Simulation summary

We ran r2SCAN on r2SCAN+rVV10 geometries on a free-standing rock-salt (Fm-3m) MgO(100) slab with 7 cation layers (3×3 cell, bare, 1 Zn_Mg per 79 Å² cell, dopants in the outermost cation layer) (remark: not checked against measurements) and found that its solution energy (taking up wurtzite ZnO and giving off rock-salt MgO) is -0.002 eV per Zn and its ΔE_vac(doped) − ΔE_vac(undoped) with ΔE_vac taken as dopant-side face minus far face is 0.07 eV.